{"compound": "Mo(110), with half a layer of O in threefold hollows (2×1)", "system": "surface Mo atom (bonded to O, H and 10 Mo; 1.2 Å below the adsorbate-free surface's top heavy atom; one of 2 alike) beside reacted SiH2(NHtBu)2 (split into C8H21N2Si (on O) and H (on Mo)), coverage 0.55 per nm²", "method": "r2SCAN+rVV10", "remark": "other products may be lower", "bond length Mo-O [Å]": 2.05, "bond length Mo-H [Å]": 2.06, "shortest bond length Mo-Mo [Å]": 2.60, "longest bond length Mo-Mo [Å]": 3.21}